DFT results

According to PBE+D3(BJ), F substituting for S in NbS2Se2W (P-6m2, no. 187) (1 in every 8 substituted) has a substitution energy of -1.89 eV.